{"formula": "a-SiO2 (1.4 free OH nm⁻²)", "case": "etch step (*O)3Si(OH) + HF(g) → (*O)2SiF(OH) + *OH (HF breaking the Si-O back bond), Si center with Si-O distances of 1.62, 1.64, 1.64 and 1.66 Å before reaction, 1.64 Å bond cleaved, 1.45 nm² simulation cell", "xc": "RPBE//r2SCAN+rVV10", "remark": "not checked against measurements; one patch of a glass that a learned potential made; one site of one small amorphous model; the surface is metastable, as it has a lower form", "ΔE_rxn from isolated reactants to product [eV]": 0.30, "ΔE_rxn (separated reactants → product, best site found) [eV]": -1.68}
{"formula": "amorphous WO3 with 4.1 OH per nm² (a model of tungsten's native oxide)", "case": "reaction O-H* + Ru(EtCp)2 → O-Ru(EtCp)* + EtCpH (Ru(EtCp)2 = bis(ethylcyclopentadienyl)ruthenium) at a full inhibitor layer of butylphosphonic acid (bound by BuPO3H2 + OH* → PC4H10O3* + H2O; 1.4 per nm²), less one molecule per cell,, 1.46 nm² cell", "xc": "rev-vdW-DF2//r2SCAN+rVV10", "remark": "not checked against measurements; one patch of a glass that a learned potential made", "adsorbed-product state energy with respect to the isolated reactants [eV]": -0.27}
{"formula": "the reaction SiI3OH* → SiI2OH* + I* on Si-terminated tetragonal MoSi2(112)", "xc": "RPBE//rev-vdW-DF2", "remark": "not checked against measurements", "surface reaction energy ΔE, each adsorbate in its own cell [eV]": -1.29}
{"formula": "Mo(NH3)(CO)* → Mo(CO)* + NH3* on the Mo/N-terminated β-Mo2N(001) surface", "xc": "rev-vdW-DF2", "remark": "this method puts whole depositions too far uphill; the program warned about an electronic state", "surface reaction energy ΔE, each adsorbate in its own cell [eV]": 0.18}
{"formula": "bond scission of adsorbed CH3C(C)CHC(CH2)CH2 that gives CH3C(C)CC(CH2)CH2* and H* on ruthenium (10-15)", "xc": "r2SCAN+rVV10//rev-vdW-DF2", "remark": "not checked against measurements", "surface reaction energy ΔE, each adsorbate in its own cell [eV]": 0.05}
{"formula": "amorphous Al2O3 with 7.2 OH/nm²", "case": "reaction O-H* + AlMe3 → O-AlMe2* + CH4 (AlMe3 = trimethylaluminium) at a full inhibitor layer of acetic acid (bound by AcOH + OH* → C2H3O2* + H2O; 5.4 per nm²), simulation cell cross-section 1.11 nm²", "xc": "ωB97M-V//r2SCAN+rVV10", "remark": "not checked against measurements; one patch of a glass that a learned potential made; the reference layer relaxed to a lower form; the slab has a lower form", "adsorbed-product state energy with respect to the isolated reactants [eV]": -0.68, "energy of the separated products relative to the separated reactants [eV]": -2.06}
{"formula": "reaction cyclo[CH(CH2CH3)CH2CH2CH2CH2]* → cyclo[C(CH2CH3)CH2CH2CH2CH2]* + H* on Al-terminated RuAl(100)", "xc": "optB88-vdW//rev-vdW-DF2", "remark": "not checked against measurements", "surface reaction energy ΔE, each adsorbate in its own cell [eV]": 0.18}
{"formula": "the reaction Ti(CH3CH(CH3)O)3(NH2)* + H* → Ti(CH3CH(CH3)O)2(NH2)* + CH3CH(CH3)OH* on N/Ti-terminated TiN(100)", "xc": "RPBE//rev-vdW-DF2", "remark": "this method puts whole depositions too far uphill", "surface reaction energy ΔE, each adsorbate in its own cell [eV]": 0.92}
{"formula": "CN* → C* + N* on C-precovered Ir(111) (3.9 C atoms/nm²)", "case": "cell cross-section 1.03 nm^2", "xc": "RPBE//rev-vdW-DF2", "remark": "not checked against measurements; the search may have missed a lower arrangement of the layer", "surface reaction energy ΔE, each adsorbate in its own cell [eV]": 0.82}
{"formula": "bond scission in CNH* to give NH* and a carbon adatom on the Al-terminated (110) facet of γ-TiAl", "xc": "RPBE//rev-vdW-DF2", "remark": "not checked against measurements", "surface reaction energy ΔE, each adsorbate in its own cell [eV]": -0.82}
{"formula": "amorphous HfO2 with 6.7 OH per nm²", "case": "reaction PhCOOH → C7H5O2* + H* (by O-H scission; PhCOOH = benzoic acid), 1.19 nm² cell", "xc": "HSE06-D3(BJ)//r2SCAN+rVV10", "remark": "not checked against measurements; one patch of a glass that a learned potential made; other bonds change too", "adsorbed-product state energy with respect to the isolated reactants [eV]": -1.62}
{"formula": "slab of GaN(0001) passivated with OH on ¾ of its uppermost Ga atoms and H2O on the remaining ¼", "case": "etch step *Ga + *OH + HCl(g) → *Ga-Cl + H2O(g) (HCl turning OH into H2O), 1.05 nm^2 surface supercell", "xc": "ωB97M-V//r2SCAN+rVV10", "remark": "not checked against measurements; the polar slab has an unscreened field; the surface is metastable, as it has a lower form", "reaction energy from the separated reactants to the separated products, at the best site found [eV]": -0.63}
{"formula": "amorphous TiO2 with 4.1 OH/nm²", "case": "reaction O-H* + MoOCl4 → O-MoOCl3* + HCl, simulation cell cross-section 1.46 nm²", "xc": "ωB97M-V//r2SCAN+rVV10", "remark": "not checked against measurements; one patch of a glass that a learned potential made", "adsorbed-product state energy with respect to the isolated reactants [eV]": -1.29, "energy of the separated products relative to the separated reactants [eV]": -0.95, "reaction energy for desorption of the gaseous product [eV]": 0.34}
{"formula": "otherwise H-terminated Si(001)-(2×1) with nonrebonded SB steps", "case": "reaction SiH2CH3* + H* → SiH2* + CH4(g) (elimination from an adsorbed fragment; the group's CH3 leaves with the other site's H) at two neighbouring atoms of a step's edge (Si-SiH2CH3 and Si-H), periodic surface cell, 4.73 nm²", "xc": "r2SCAN+rVV10", "remark": "not checked against measurements; the path's product lies well above the lowest", "net reaction energy to the desorbed, separated products [eV]": 2.18, "reaction energy to the adsorbed products, before desorption [eV]": 2.08, "energy cost of desorbing the gaseous product from the surface [eV]": 0.10}
{"formula": "reaction Si(CH3)(OC(CH3)(CHC(CH3)(O)))* → acac* + SiCH3* on Co(0001)", "case": "acac: acetylacetonate", "xc": "rev-vdW-DF2", "remark": "not checked against measurements", "surface reaction energy ΔE, each adsorbate in its own cell [eV]": 0.17}
{"formula": "amorphous Si3N4 with 4.3 × 10¹⁴ F/cm² and 4.3 × 10¹⁴ NH/cm²", "case": "etch step F2(g) → F (on a further H) + F (on a further N), with the surface's N-H parted, which frees HF (the first reaction of F2 near the Si-N back bond of (*N)SiF3; once the site has reacted with 2 HF), at a site with one Si that starts bonded to F at 1.57, F at 1.58, F at 1.58 and N at 1.67 Å, 1.16 nm² cell", "xc": "HSE06-D3(BJ)//r2SCAN+rVV10", "remark": "not checked against measurements; its edge-sharing tetrahedra may be unusually reactive; one patch of a glass that a learned potential made; one site of one small amorphous model; the surface is metastable, as it has a lower form", "ΔE_rxn from isolated reactants to product [eV]": -1.35}
{"formula": "the reaction CHCC* → CH* + C2* on Si-terminated NbSi2(10-12)", "xc": "r2SCAN+rVV10//rev-vdW-DF2", "remark": "not checked against measurements; the surface itself rearranges", "surface reaction energy ΔE, each adsorbate in its own cell [eV]": 0.39}
{"formula": "the reaction BO* → B* + O* on Al-terminated θ-CuAl2(001)", "xc": "r2SCAN+rVV10//rev-vdW-DF2", "remark": "not checked against measurements", "surface reaction energy ΔE, each adsorbate in its own cell [eV]": -0.74}
{"formula": "the reaction RhCl3* + H* → RhCl2* + HCl* on Al/Rh-terminated RhAl(110)", "xc": "rev-vdW-DF2", "remark": "this method puts whole depositions too far uphill", "surface reaction energy ΔE, each adsorbate in its own cell [eV]": 0.59}
{"formula": "porous low-k organosilicate glass (SiCOH) with two methyl groups per three Si atoms (simulated as Si27C18O45H54)", "case": "reaction Si-O + NH3 → Si-NH2 + H-O of one molecule with one Si-O bond, mean from a sample of 3 typical bonds", "xc": "r2SCAN+rVV10", "remark": "this method missed its lab check on reaction energies; the glass is a bond-switching model", "reaction energy ΔE referenced to the isolated molecule and the bare glass, negative if favorable [eV]": 0.51}
{"formula": "CH2NH* → CH2* + NH* on Si-terminated TaSi2(10-12)", "xc": "rev-vdW-DF2", "remark": "not checked against measurements; the surface itself rearranges", "surface reaction energy ΔE, each adsorbate in its own cell [eV]": -0.96}
{"formula": "SiH4* → SiH3* + H* on Mo(110) precovered with 4.5 N(CH3)2/nm²", "case": "cell cross-section 1.12 nm^2", "xc": "r2SCAN+rVV10//rev-vdW-DF2", "remark": "not checked against measurements; the layer rearranges into a higher form than its reference, and a lower one may exist; an adsorbed state may be short-lived; it may split as it lands", "surface reaction energy ΔE, each adsorbate in its own cell [eV]": -1.30}
{"formula": "amorphous Ta2O5 with 4.7 OH/nm²", "case": "reaction O-H* + MoCl5 → O-MoCl4* + HCl at a full inhibitor layer of butanethiol (bound by BuSH + OH* → C4H9S* + H2O; 3.1 per nm²), simulation cell cross-section 1.27 nm²", "xc": "rev-vdW-DF2//r2SCAN+rVV10", "remark": "not checked against measurements; one patch of a glass that a learned potential made; other bonds change too; the reference layer relaxed to a lower form; the slab has a lower form", "adsorbed-product state energy with respect to the isolated reactants [eV]": 0.07, "energy of the separated products relative to the separated reactants [eV]": 0.20}
{"formula": "the reaction Al(CH3CH(CH2)CH3)F* → AlF* + CH3CH(CH2)CH3* on Al/Ir-terminated IrAl(110)", "xc": "rev-vdW-DF2", "remark": "this method puts whole depositions too far uphill", "surface reaction energy ΔE, each adsorbate in its own cell [eV]": -0.06}
{"formula": "the reaction CH3F* → CH3* + F* on Si-terminated C49-TiSi2(021) (axes a < c < b)", "xc": "optB88-vdW//rev-vdW-DF2", "remark": "not checked against measurements", "surface reaction energy ΔE, each adsorbate in its own cell [eV]": -2.46}
{"formula": "the reaction WHCl4* + H* → WCl4* + H2* on W(110)", "xc": "optB88-vdW//rev-vdW-DF2", "remark": "this method puts whole depositions too far uphill", "surface reaction energy ΔE, each adsorbate in its own cell [eV]": 0.73}
{"formula": "Cu(111) (clean surface)", "case": "reaction HfCp(NMe2)3 → Hf(C5H5)(NMe2)2* + NMe2* (HfCp(NMe2)3 = (cyclopentadienyl)tris(dimethylamido)hafnium) at a full inhibitor layer of acetylacetone (enol) (bound by Hacac → C5H7O2* + ½ H2; 2.7 per nm²), less one molecule per cell,, simulation cell cross-section 1.48 nm²", "xc": "optB88-vdW//r2SCAN+rVV10", "remark": "not checked against measurements; the inhibitors move aside, over an unknown barrier", "adsorbed-product state energy with respect to the isolated reactants [eV]": -0.01}
{"formula": "reaction Rh(EtCp)* → Rh(cyclo[C(CHCH3)CHCHCHCH])* + H* on Rh(111) precovered with 4.0 N per nm²", "case": "cell cross-section 1.01 nm^2", "xc": "rev-vdW-DF2", "remark": "this method puts whole depositions too far uphill", "surface reaction energy ΔE, each adsorbate in its own cell [eV]": 0.38}
{"formula": "H-covered Si0.5Ge0.5(001)-2×1", "case": "reaction H* + H* → H2(g) (recombinative desorption) at the two atoms of one dimer (Si-H and Si-H), 2.46 nm² cell", "xc": "r2SCAN+rVV10", "remark": "not checked against measurements; one random arrangement of the alloy", "net reaction energy to the desorbed, separated products [eV]": 2.16, "reaction energy to the adsorbed products, before desorption [eV]": 2.12, "energy cost of desorbing the gaseous product from the surface [eV]": 0.04}
{"formula": "reaction CH2NH2* → CHNH2* + H* on Si-terminated ZrSi2(021) (axes c < a < b)", "xc": "RPBE//rev-vdW-DF2", "remark": "not checked against measurements", "surface reaction energy ΔE, each adsorbate in its own cell [eV]": 0.38}
{"formula": "H loss from CH3C* to give CH2C* and H* on the Si-terminated (210) facet of TiSi (axis convention b < c < a)", "xc": "RPBE//rev-vdW-DF2", "remark": "not checked against measurements", "surface reaction energy ΔE, each adsorbate in its own cell [eV]": 0.40}
{"formula": "the reaction CCC* → C2* + C* on Si-terminated MnP-type RhSi(011) (axes b < a < c)", "xc": "r2SCAN+rVV10//rev-vdW-DF2", "remark": "not checked against measurements", "surface reaction energy ΔE, each adsorbate in its own cell [eV]": 0.75}